ordered CuAlSTe0.5Se0.5 (Pm) | HSE06 | energy of mixing ΔE_mix (reference states: CuAlSTe and CuAlSSe, both in space group Ama2): 3.487 meV atom⁻¹